Calculations on an ordered monolayer of the carboxylic acid C12H24O2 (R-COOH → RCOO* + H*, R = undecyl, H* on a surface anion) on pristine m-ZrO$_{2}$($\bar{1}$11) (areal density 2.25 nm⁻², 1-molecule supercell) with r2SCAN+rVV10 on rev-vdW-DF2 geometries (remark: not checked against measurements) yield a reaction energy per molecule relative to the uncoated surface and gas-phase molecules (negative = favorable) of -3.34 eV.
With ωB97M-V/C-PCM//B3LYP-D4, we obtain for the Hf-O hydrolysis step in acidic wet etching of HfO$_{2}$ (modeled by the HfF$_{3}$-OHf(OH)$_{3}$ cluster) with aqueous H$_{3}$O⁺ (explicit solvation by 3 extra waters, 1 molar etchant, hydrolytic mechanism) (remark: this method missed its lab check; the change with temperature is unreliable; the metal has fewer neighbors than in many solids, so may react far more easily than its film; the metal may hold too few waters; ωB97M-V's barriers on metals are below measured ones; forms with a further bridge, which can be much lower, were left out) a log10 k (Eyring, per bond, k in s⁻¹, 80 °C, 1 M etchant) of 1.1 and a log10 k (Eyring, per bond, k in s⁻¹, 160 °C, 1 M etchant) of 3.3.